DFT results

- tantalum nitride (TaN) (Fm-3m), Si randomly substituted for Ta, concentration 12% on the tantalum sublattice, 5.8 per 100 sites overall: r²SCAN on PBEsol geometries (remark: the perfect host distorts too; many defects may have changed form on relaxing) Fermi-level DOS per atom 0.27 states/(eV atom)
- molybdenum (Mo) (Im-3m), isolated 1.37 nm thick (111) slab, 15 monolayers: DFT (r2SCAN) Fermi-level DOS per atom 0.731 states/(eV atom)
- ruthenium (Ru) (P63/mmc), isolated 0.41 nm thick (11-20) slab, 3 monolayers: PBEsol + non-self-consistent spin-orbit coupling on rescaled r²SCAN geometries (remark: functionals differ widely on its moments) Fermi-level DOS per atom 1.29 states/(eV atom)
- rhodium (Rh) (Fm-3m), C atoms dispersed at random in the lattice interstices, concentration of 12.0 per 100 host sites: LDA on PBEsol geometries Fermi-level DOS per atom 1.4 states/(eV atom)
- rhodium aluminide (RhAl) (Pm-3m), isolated [110] wire in vacuum, 0.57 nm in diameter,, 8 atoms/cell, cell formula Al4Rh4: DFT (r2SCAN) Fermi-level DOS per atom 0.421 states/(eV atom)
- nickel disilicide (NiSi2) (Fm-3m), isolated 0.93 nm thick (111) slab, 9 atomic layers thick, Si surface and Ni subsurface layers on each side, 0.78 Å apart before relaxation: DFT (r2SCAN) Fermi-level DOS per atom 0.246 states/(eV atom)
- iridium (Ir) (Fm-3m), isolated 4 nm thick (111) slab, 18 monolayers: PBEsol on rescaled r²SCAN geometries (remark: a lower magnetic state may have been missed) Fermi-level DOS per atom 0.973 states/(eV atom)
- nickel monosilicide (NiSi) (Pnma), C atoms dispersed at random in the lattice interstices, 3.1 per 100 host lattice sites, initially placed at the site picked by a machine-learned interatomic potential: r²SCAN on PBEsol geometries (remark: the interstitials may not be on their most stable site; many defects may have changed form on relaxing) Fermi-level DOS per atom 0.28 states/(eV atom)
- ditantalum nitride (Ta2N) (P-3m1), Cl randomly substituted for N, concentration 9% on the nitrogen sublattice, 3.0 per 100 sites overall: LDA on PBEsol geometries (remark: many defects may have changed form on relaxing) Fermi-level DOS per atom 0.43 states/(eV atom)
- hafnium nitride (HfN) (Fm-3m), O randomly substituted for N, concentration 6% on the nitrogen sublattice, 2.9 per 100 sites overall: DFT (PBEsol) Fermi-level DOS per atom 0.29 states/(eV atom)
- ruthenium aluminide (RuAl) (Pm-3m), Mo randomly substituted for Al, concentration 24% on the aluminum sublattice, 11.8 per 100 sites overall: r²SCAN on PBEsol geometries Fermi-level DOS per atom 0.33 states/(eV atom)
- amorphous Mo65Al35 (a-Mo65Al35), generated by melt quenching: r²SCAN on PBEsol geometries (remark: a learned potential made the glass) g(EF) 0.59 states/(eV atom)
- tantalum arsenide (TaAs) (I41md), isolated [110] wire in vacuum, 1.28 nm in diameter,, 36 atoms/cell, cell formula Ta18As18: DFT (r2SCAN) (remark: partly reconstructed from the ideal cut) Fermi-level DOS per atom 0.478 states/(eV atom)
- scandium trialuminide (Al3Sc) (Pm-3m), isolated [100] wire in vacuum, 0.46 nm in diameter,, 4 atoms/cell, cell formula Al3Sc: DFT (r2SCAN) (remark: magnetic here, unlike the bulk, perhaps spuriously) Fermi-level DOS per atom 0.847 states/(eV atom)
- amorphous NiAl, melt-quenched: LDA on PBEsol geometries (remark: a learned potential made the glass) g(EF) 0.44 states/(eV atom), energy above the Pm-3m crystal 0.219 eV/atom
- Pt2Si (I4/mmm), randomly placed Si vacancies, 6.1 per 100 lattice sites, or 18% of the Si sites: LDA on PBEsol geometries (remark: even the perfect host changes shape in PBEsol, so it may not keep this structure) Fermi-level DOS per atom 0.28 states/(eV atom)